formula  symmetry  functional  hole eff. mass (directional harmonic avg.) [mₑ]
FeGa3  P42/mnm  GGA-PBEsol  1.265